First-principles data

Crystal & Space group & System & Method & Remark & Result \\
\hline
tetragonal TiAlN2 & #141 & Mn at the Ti position, ordered alloy & optB86b-vdW on r²SCAN geometries & not checked against measurements & solution energy (against bulk Mn and bulk Ti) 3.05 eV \\
cubic WN & #221 & Zn at the W position & PBEsol on r²SCAN geometries & not checked against measurements & solution energy (against bulk Zn and bulk W) 2.85 eV \\